Relaxed structures from a DFT study of interstitial C near the interface of nitrided SiO2 on the polar faces of 4H-SiC

They can include metastable forms and reference structures, such as a clean host or a free molecule. Learned potentials proposed many of the starting structures, and made any amorphous part.

A periodic cell (C167H6N26O124Si244), relaxed in HSE06:
567
Lattice="10.6704 11.089 0 -11.524 11.089 0 -0.4669 -0.38 26.8402" pbc="T T T"
C -3.534 11.776 0.569
C 7.567 11.783 0.563
C 3.303 7.283 0.708
C 0.209 7.94 0.692
C -9.484 13.152 0.729
C 1.605 13.15 0.731
C 2.862 18.378 0.709
C -0.224 19.032 0.7
C -0.963 2.934 0.827
C -4.759 6.513 0.769
C -1.397 14.029 0.824
C -5.166 17.599 0.775
C 1.22 5.056 0.887
N -2.719 8.78 0.916
N 8.375 8.774 0.923
N -5.689 9.56 0.9
N 5.416 9.55 0.897
N -0.549 10.966 0.922
N 10.548 10.965 0.925
C 0.791 16.147 0.889
N -1.846 5.819 1.035
N -8.643 10.245 0.968
N 2.457 10.246 0.966
N -6.514 12.455 0.961
N 4.585 12.458 0.953
N 6.673 14.691 0.999
N -7.317 15.372 1.002
N 3.772 15.368 1
N -4.434 14.66 1.065
N -2.253 16.915 1.076
Si -6.069 7.849 1.308
Si 5.042 7.835 1.307
Si 1.999 8.545 1.345
Si -1.047 9.283 1.316
Si -3.99 9.999 1.283
Si 7.109 10.001 1.283
Si -1.793 12.22 1.33
Si 9.307 12.218 1.332
Si -1.474 20.371 1.326
Si 0.771 3.329 1.447
Si 2.951 5.512 1.449
Si -3.049 7.071 1.425
Si 4.145 10.75 1.389
Si -6.956 10.75 1.393
Si -9.941 11.411 1.378
Si 1.155 11.411 1.377
Si -4.84 12.967 1.397
Si 6.259 12.986 1.374
Si -7.756 13.673 1.391
Si 3.337 13.673 1.386
Si 0.338 14.421 1.446
Si 2.522 16.602 1.446
Si -3.463 18.152 1.444
Si 1.566 19.635 1.352
Si -2.318 4.131 1.458
Si -0.157 6.246 1.487
Si -2.749 15.221 1.463
Si -5.67 15.845 1.485
Si 5.419 15.862 1.459
Si -0.575 17.339 1.503
C -6.103 7.768 3.219
C 4.996 7.77 3.219
C 1.996 8.492 3.241
C -0.968 9.234 3.226
C -3.966 10.022 3.208
C 7.132 10.026 3.207
C -1.838 12.218 3.232
C 9.26 12.218 3.233
C 1.566 19.582 3.247
C -1.396 20.325 3.233
C 0.751 3.33 3.311
C -2.263 4.084 3.321
C 2.886 5.561 3.314
C -0.117 6.284 3.336
C -3.117 7.052 3.297
C -6.953 10.726 3.276
C 4.146 10.728 3.271
C -9.942 11.466 3.267
C 1.155 11.465 3.265
C -4.812 12.928 3.281
C 6.288 12.941 3.261
C -7.807 13.677 3.281
C 3.289 13.676 3.278
C 0.322 14.419 3.311
C -2.689 15.172 3.329
C -5.666 15.916 3.337
C 5.433 15.913 3.321
C 2.459 16.65 3.313
C -0.537 17.376 3.35
C -3.542 18.144 3.309
Si 0.303 1.602 3.9
Si 2.457 3.826 3.93
Si -0.547 4.558 3.937
Si -3.538 5.325 3.938
Si 4.585 6.063 3.928
Si 1.593 6.784 3.922
Si -1.406 7.535 3.919
Si -4.397 8.293 3.877
Si 6.7 8.296 3.882
Si -7.387 9 3.881
Si 3.712 9.001 3.878
Si 0.725 9.735 3.884
Si -2.257 10.482 3.861
Si 8.841 10.484 3.864
Si -5.246 11.217 3.906
Si 5.853 11.226 3.896
Si -8.234 11.954 3.909
Si 2.863 11.955 3.906
Si -0.124 12.69 3.899
Si -3.114 13.436 3.911
Si 7.983 13.438 3.906
Si -6.093 14.17 3.922
Si 5.003 14.174 3.913
Si 2.03 14.915 3.927
Si -0.973 15.647 3.942
Si -3.961 16.414 3.947
Si 4.159 17.148 3.921
Si 1.17 17.873 3.929
Si -1.829 18.625 3.927
Si 0.298 20.825 3.889
C 0.302 1.604 5.789
C 2.45 3.832 5.81
C -0.546 4.566 5.813
C -3.538 5.321 5.815
C 4.582 6.062 5.81
C 1.59 6.788 5.809
C -1.408 7.534 5.803
C -4.401 8.279 5.782
C 6.696 8.281 5.786
C -7.386 9 5.786
C 3.712 9.001 5.784
C 0.729 9.733 5.78
C -2.259 10.476 5.765
C 8.838 10.477 5.767
C -5.247 11.22 5.801
C 5.851 11.224 5.794
C -8.232 11.959 5.8
C 2.865 11.959 5.797
C -0.124 12.693 5.788
C -3.109 13.436 5.8
C 7.987 13.437 5.796
C -6.089 14.179 5.806
C 5.008 14.179 5.799
C 2.023 14.92 5.808
C -0.972 15.655 5.818
C -3.964 16.411 5.822
C 4.156 17.149 5.805
C 1.165 17.878 5.814
C -1.834 18.624 5.809
C 0.302 20.823 5.784
Si 0.738 3.332 6.416
Si -2.262 4.081 6.413
Si 2.878 5.561 6.424
Si -0.126 6.302 6.416
Si -3.117 7.047 6.425
Si -6.101 7.781 6.425
Si 4.996 7.783 6.428
Si 2.01 8.511 6.428
Si -0.977 9.255 6.417
Si -3.966 9.994 6.415
Si 7.13 9.997 6.416
Si -6.955 10.724 6.423
Si 4.143 10.726 6.419
Si -9.941 11.456 6.406
Si 1.157 11.456 6.403
Si -1.831 12.194 6.401
Si 9.265 12.196 6.401
Si -4.814 12.943 6.427
Si 6.282 12.946 6.424
Si -7.794 13.686 6.421
Si 3.303 13.686 6.417
Si 0.312 14.42 6.416
Si -2.688 15.169 6.417
Si -5.67 15.91 6.433
Si 5.427 15.909 6.428
Si 2.453 16.649 6.423
Si -0.551 17.39 6.42
Si -3.543 18.138 6.43
Si 1.583 19.6 6.432
Si -1.404 20.345 6.42
C -1.406 1.102 8.278
C 0.738 3.335 8.295
C -2.268 4.087 8.283
C -5.247 4.819 8.314
C 2.88 5.561 8.3
C -0.131 6.308 8.29
C -3.114 7.043 8.316
C -6.103 7.776 8.314
C 4.994 7.777 8.317
C -9.09 8.51 8.327
C 2.007 8.51 8.325
C -0.976 9.259 8.309
C -3.968 9.992 8.307
C 7.129 9.993 8.307
C -6.957 10.725 8.317
C 4.141 10.725 8.315
C -9.938 11.452 8.284
C 1.16 11.451 8.282
C -1.832 12.19 8.278
C -4.816 12.949 8.313
C 6.281 12.95 8.311
C -7.789 13.691 8.296
C 3.309 13.69 8.294
C 0.312 14.423 8.296
C -2.695 15.176 8.286
C -5.675 15.909 8.318
C 2.454 16.649 8.299
C -0.558 17.397 8.293
C -3.541 18.133 8.319
C -1.403 20.348 8.312
Si -1.003 2.836 8.867
Si -3.964 3.591 8.937
Si 1.166 5.095 8.891
Si -1.827 5.803 8.933
Si -4.823 6.545 8.945
Si -2.682 8.77 8.941
Si -5.675 9.493 8.948
Si 5.422 9.494 8.95
Si -11.638 10.983 8.937
Si -0.54 10.982 8.936
Si -3.535 11.716 8.936
Si 7.562 11.717 8.937
Si -6.525 12.453 8.941
Si 4.572 12.453 8.941
Si -9.487 13.165 8.889
Si 1.611 13.165 8.888
Si -1.429 13.924 8.867
Si -4.391 14.68 8.939
Si 3.72 15.414 8.95
Si 0.739 16.183 8.891
Si -2.254 16.892 8.936
Si -5.25 17.635 8.948
Si -3.11 19.861 8.943
Si -7.807 7.277 8.958
Si 3.29 7.278 8.96
Si 0.294 8.02 8.953
Si -8.666 10.234 8.957
Si 2.432 10.234 8.956
Si -7.378 15.415 8.952
Si -0.133 19.109 8.955
C -1.011 2.835 10.714
C 1.167 5.108 10.75
C -9.477 13.155 10.747
C 1.621 13.155 10.746
C -1.437 13.923 10.714
C 0.741 16.196 10.749
C -3.957 3.597 10.829
C -1.823 5.8 10.832
C -4.82 6.544 10.838
C -2.681 8.779 10.832
C -5.682 9.483 10.845
C 5.415 9.483 10.848
C -11.631 10.992 10.84
C -0.533 10.992 10.839
C -3.534 11.722 10.83
C 7.563 11.722 10.832
C -6.53 12.454 10.833
C 4.567 12.454 10.833
C -4.384 14.686 10.831
C -2.25 16.89 10.834
C -5.247 17.634 10.841
C -3.108 19.869 10.835
C -7.816 7.269 10.862
C 3.281 7.27 10.864
C 0.28 8.017 10.859
C -8.673 10.228 10.865
C 2.425 10.228 10.865
C -7.376 15.418 10.858
C 3.722 15.416 10.856
C -0.147 19.106 10.861
Si 0.733 3.334 11.14
Si 0.307 14.423 11.139
Si -1.387 1.144 11.435
Si -2.23 4.064 11.435
Si -3.105 7.048 11.432
Si -1.813 12.233 11.434
Si -4.823 12.962 11.437
Si 6.274 12.962 11.438
Si -2.656 15.152 11.435
Si -3.532 18.137 11.435
Si -5.231 4.822 11.476
Si 2.845 5.541 11.49
Si -0.12 6.276 11.487
Si -6.11 7.75 11.49
Si 4.987 7.751 11.494
Si -9.111 8.494 11.483
Si 1.985 8.495 11.485
Si -0.979 9.281 11.473
Si -3.977 9.999 11.451
Si 7.12 10 11.454
Si -6.956 10.725 11.458
Si 4.141 10.726 11.461
Si -9.933 11.484 11.501
Si 1.164 11.484 11.501
Si -7.819 13.69 11.46
Si 3.279 13.689 11.46
Si -5.657 15.911 11.478
Si 2.419 16.629 11.488
Si -0.546 17.365 11.487
Si -1.405 20.371 11.475
C 0.734 3.33 12.863
C 0.308 14.418 12.862
C -1.37 1.173 13.332
C -3.098 7.06 13.294
C -3.988 10.01 13.335
C 7.109 10.011 13.339
C -6.96 10.712 13.345
C 4.136 10.713 13.35
C -1.796 12.262 13.331
C -4.84 12.975 13.304
C 6.257 12.976 13.306
C -3.524 18.149 13.297
C -2.193 4.052 13.352
C -5.191 4.833 13.388
C 2.823 5.503 13.425
C -0.129 6.253 13.439
C -6.128 7.721 13.409
C 4.968 7.722 13.414
C -9.129 8.484 13.366
C 1.966 8.486 13.368
C -0.987 9.315 13.38
C -7.836 13.703 13.365
C 3.261 13.703 13.367
C -2.619 15.14 13.351
C -5.617 15.922 13.391
C 2.398 16.591 13.422
C -0.554 17.341 13.437
C -1.412 20.404 13.383
C -9.933 11.507 13.486
C 1.165 11.508 13.487
Si 0.358 1.842 13.886
Si -2.69 2.36 13.918
Si 2.21 3.737 13.879
Si -0.373 4.383 13.891
Si -3.433 5.334 13.916
Si -1.421 7.586 13.949
Si -7.413 8.983 13.921
Si 3.681 8.984 13.925
Si -2.296 10.557 13.94
Si 8.801 10.558 13.943
Si -5.269 11.252 13.936
Si 5.827 11.253 13.942
Si -0.068 12.931 13.886
Si -3.117 13.449 13.917
Si 1.784 14.826 13.878
Si -0.799 15.471 13.889
Si -3.856 16.422 13.918
Si -6.546 5.962 14.048
Si -4.398 8.265 13.962
Si 6.7 8.265 13.965
Si -8.19 11.979 13.995
Si 2.908 11.98 14
Si -6.102 14.218 13.983
Si 4.994 14.219 13.985
Si -1.844 18.673 13.951
Si 4.551 5.962 14.05
Si 1.565 6.735 14.079
Si -10.377 9.744 14.061
Si 0.715 9.746 14.061
Si 1.141 17.822 14.075
C 0.734 3.301 15.176
C 0.308 14.39 15.175
H -4.385 8.261 15.441
H 6.715 8.261 15.445
O -3.143 5.461 15.528
O -7.608 8.94 15.542
O 3.478 8.944 15.546
O -3.555 16.545 15.529
O -2.709 2.198 15.556
O -2.552 10.746 15.573
O 8.545 10.748 15.575
O -7.886 12.06 15.616
O 3.213 12.065 15.622
O -3.137 13.285 15.555
O 4.544 5.673 15.688
N -1.597 7.786 15.66
N -5.225 11.504 15.677
N 5.871 11.51 15.683
N -6.151 14.195 15.744
N 4.946 14.2 15.747
O 4.119 16.766 15.687
N -2.01 18.868 15.662
N 0.728 9.435 15.805
N 0.316 20.517 15.804
N 1.626 6.804 15.857
N 1.209 17.886 15.852
Si -3.607 11.852 16.182
Si 7.491 11.855 16.184
H 0.718 3.273 16.264
Si -8.962 8.438 16.277
Si 2.121 8.448 16.281
Si -6.47 12.556 16.276
Si 4.628 12.563 16.285
H 0.292 14.361 16.262
Si -2.115 6.331 16.421
Si -2.527 17.414 16.424
O -0.744 5.456 16.687
Si -0.627 8.787 16.686
Si -6.512 15.585 16.725
Si 4.585 15.591 16.728
O -1.157 16.538 16.697
Si -1.034 19.864 16.687
Si 0.6 6.27 17.167
Si 0.193 17.349 17.17
O -4.979 5.193 17.702
O -2.882 6.782 17.74
O 0.021 7.696 17.711
O -5.405 16.274 17.698
O -3.303 17.868 17.736
O -0.387 18.774 17.712
O -8.507 8.433 17.804
O 2.571 8.457 17.81
O -1.329 9.703 17.818
O -3.623 11.976 17.759
O 7.48 11.978 17.763
O -7.599 15.017 17.829
O 3.502 15.027 17.837
O -1.727 20.789 17.814
O -6.631 12.597 17.888
O 4.474 12.614 17.899
Si -4.232 6.371 18.511
Si -4.646 17.442 18.511
O 1.135 5.672 18.599
O 0.754 16.751 18.593
O -5.146 7.698 18.676
O 5.967 7.679 18.697
Si -7.535 13.665 18.733
Si 3.569 13.68 18.748
O 0.257 0.676 18.832
O -0.141 11.751 18.801
O -9.022 13.079 18.938
O 2.083 13.088 18.944
Si -1.088 10.492 19.202
Si 10.009 10.477 19.207
Si -8.639 8.865 19.337
Si 2.46 8.871 19.349
O -9.053 10.426 19.349
O -5.069 10.354 19.31
O 6.007 10.352 19.29
Si -3.908 11.489 19.262
Si 7.187 11.471 19.258
O 2.076 10.439 19.392
Si -9.817 11.839 19.554
Si 1.29 11.846 19.557
Si -5.571 8.857 19.727
Si 5.53 8.851 19.726
O 8.554 10.805 19.747
O -2.523 10.867 19.764
O -3.681 5.848 19.928
O -4.077 16.89 19.91
Si 0.651 6.405 20.005
O -7.161 8.803 19.971
O 3.941 8.771 19.973
Si 0.265 17.465 20.008
O -0.986 6.248 20.102
O 1.415 7.856 20.072
O -4.121 12.829 20.133
O 6.994 12.807 20.141
O -1.368 17.269 20.065
O 1.002 18.93 20.071
O -6.901 13.845 20.196
O 4.182 13.869 20.221
O -0.386 9.847 20.552
O -0.811 20.924 20.559
Si -2.313 5.535 20.733
Si -2.706 16.603 20.719
O -2.195 3.906 20.805
O -2.62 14.979 20.877
O -4.895 8.468 21.132
O 6.226 8.506 21.134
O -10.103 11.969 21.156
O 0.968 11.995 21.15
Si -3.185 2.726 21.319
Si -3.636 13.8 21.346
O 1.141 5.687 21.373
O 0.752 16.772 21.395
Si -6.419 13.665 21.721
Si 4.687 13.707 21.744
Si -10.896 10.704 21.822
Si 0.192 10.719 21.815
O -5.018 14.465 21.896
O 6.108 14.475 21.877
O -3.488 10.414 22.147
O 7.572 10.538 22.116
O -2.543 6.097 22.221
O -6.073 12.142 22.167
O 4.981 12.175 22.195
O -2.898 17.27 22.165
O -2.432 1.906 22.5
Si -4.486 9.204 22.492
Si 6.64 9.28 22.471
O -2.919 12.925 22.507
O -7.612 14.127 22.689
O -0.582 0.09 22.754
O -9.853 9.943 22.801
O 1.249 9.962 22.782
O -1.012 11.176 22.762
O 3.556 14.234 22.75
Si 1.226 5.762 22.977
Si -2.572 11.422 23.001
Si 8.539 11.48 22.989
Si 0.855 16.876 23
O -5.763 9.805 23.269
O 5.357 9.832 23.27
O -3.748 8.148 23.417
O 7.48 8.277 23.371
Si -3.758 17.79 23.402
O 1.754 4.323 23.451
Si -3.376 6.595 23.489
O 2.266 6.89 23.468
Si -6.231 11.316 23.55
O 1.4 15.462 23.526
O -5.177 17.009 23.459
O 1.905 18.009 23.463
Si 4.856 11.329 23.568
O -4.716 5.71 23.684
O -0.148 6.095 23.742
O -0.525 17.204 23.759
Si 3.125 3.655 23.941
O -7.792 11.301 23.878
O 3.304 11.262 23.929
Si 2.751 14.766 24.033
Si -9.068 10.372 24.158
Si 1.993 10.371 24.166
O 4.137 4.766 24.535
O 8.186 11.13 24.547
Si 5.213 5.964 24.6
O 4.511 7.423 24.577
O -2.919 11.082 24.562
O -6.526 7.328 24.701
O -2.895 17.662 24.745
Si -5.818 5.875 24.842
O -2.482 6.529 24.816
Si -8.121 7.531 24.802
Si 2.915 7.535 24.786
O -5.383 11.943 24.799
O 5.709 11.966 24.809
O 3.753 15.787 24.784
O 2.418 9.039 24.949
O -8.559 9.061 24.927
Si -0.997 6.044 25.116
O -10.002 11.253 25.128
O 1.051 11.259 25.119
O 2.221 13.639 25.067
O -8.887 13.677 25.06
Si -1.426 17.151 25.102
O -0.048 2.177 25.237
O -0.473 13.304 25.238
O -2.823 2.367 25.381
O -3.237 13.421 25.371
O -1.131 4.471 25.505
Si -3.92 11.935 25.528
Si 7.177 11.957 25.526
O -1.584 15.582 25.498
Si 1.436 1.68 25.69
Si 0.995 12.771 25.693
Si -1.802 14.017 25.848
Si -1.362 2.911 25.853
O -4.532 15.95 25.959
O 2.588 6.691 26.141
O -0.299 7.131 26.138
O 2.102 17.815 26.146
O -0.756 18.234 26.147
O -5 5.874 26.227
C -5.402 16.772 26.192
H 0.791 4.683 26.638
H 0.352 15.781 26.64
